Simulation summary

1. α-quartz SiO2(10-10) with 7.6 vicinal silanols per nm², recoil ejection of OH from the surface, one run with OH recoiling as a unit at an initial 7.778 eV along the outward normal, bound to the surface by 1 O–Si bond, its O starting 0.01 Å below the uppermost atom, 1.31 nm² supercell at 0 K: r²SCAN molecular dynamics height gain of the OH after 5.97 fs 0.53 Å, height gain of the OH after 13.09 fs 1.06 Å, height gain of the OH after 21.87 fs 1.54 Å, height gain of the OH after 33.87 fs 2.03 Å, height gain of the OH after 48.87 fs 2.52 Å, height gain of the OH after 66.87 fs 3.01 Å